First-principles data

SCAN+rVV10 predicts that VOs [Pm-3m] has an electronic density of states near the Fermi level (within about 0.4 eV) of 1.129 states/eV per atom.
DFT-r2SCAN gives Hf₈Ni₆CuAu [Cm] a V/N of 16.6 A^3/atom.